Calculated properties

B-Ta2O5, S_O, on the 4e site with 2 Ta neighbours at a mean 1.91 Å / r²SCAN / Q_Bader(S), q = +6: 2.54 e / Q_Bader(S), q = 0: -0.94 e
2H-MoTe2, S_Te / r2SCAN+rVV10 / Q_Bader(S), q = 0: -0.82 e
B-Nb2O5, S_O, on the 8f site with 2 Nb neighbours at a mean 1.94 Å / r²SCAN / Q_Bader(S), q = +6: 2.60 e / Q_Bader(S), q = +4: 1.44 e / Q_Bader(S), q = 0: -0.74 e
ordered Sc0.125Al0.875N (Cm), S_N, an ordered alloy, on the 2a site with 4 Al neighbours at a mean 1.94 Å / r²SCAN / Q_Bader(S), q = +1: -1.72 e
cassiterite (SnO2), S_O / r²SCAN / Q_Bader(S), q = +6: 2.56 e / Q_Bader(S), q = +4: 1.21 e / Q_Bader(S), q = 0: -0.93 e
α-NbO2, S_O, on the 16f site with 3 Nb neighbours at a mean 2.04 Å / r²SCAN (remark: this charge state isn't settled) / Q_Bader(S), q = +2: -0.92 e
ZnInGaO4 (R3m), S on O's site, on the 3a site with 1 Ga + 3 Zn neighbours at a mean 1.98 Å / r²SCAN / Q_Bader(S), q = +6: 2.60 e / Q_Bader(S), q = 0: -1.00 e
ordered In0.125Al0.875N (Cm), S_N, an ordered alloy, on the 2a site with 4 Al neighbours at a mean 1.94 Å / r²SCAN / Q_Bader(S), q = +1: -1.71 e
cubic BP, S_P / r²SCAN / Q_Bader(S), q = +1: -1.15 e
polar orthorhombic HfO2 (Pca21), S_O, on the 4a site with 3 Hf + 1 O neighbours at a mean 2.21 Å / r²SCAN / Q_Bader(S), q = +4: 1.12 e / Q_Bader(S), q = +2: -0.12 e / Q_Bader(S), q = 0: -1.15 e
GeAsSe (Pnna), S_Se / r2SCAN+rVV10 / Q_Bader(S), q = 0: -0.75 e
GaSb, S_Sb / r2SCAN+rVV10 / Q_Bader(S), q = +1: -0.92 e / Q_Bader(S), q = 0: -0.91 e
anatase TiO2 (I41/amd), S on O's site / r²SCAN / Q_Bader(S), q = +6: 2.33 e / Q_Bader(S), q = 0: -0.90 e
ordered InAs0.25P0.75 (P-43m), S_P, an ordered alloy / r2SCAN+rVV10 / Q_Bader(S), q = +1: -0.98 e
cubic Y2O3, S_O / r²SCAN / Q_Bader(S), q = +6: 2.54 e / Q_Bader(S), q = +4: 0.95 e / Q_Bader(S), q = +2: -0.33 e / Q_Bader(S), q = 0: -1.35 e